DFT results

| Crystal | Symmetry | Method | Remark | V/N [A^3/atom] |
|---|---|---|---|---|
| NaIrSe2 | R3m | DFT-LDA | - | 20.2 |
| Zr4FeCo | No. 97 | EAM (force field) | doubtful: it relaxed to a cell whose proportions differ from the given one's by over 8% | 18.1 |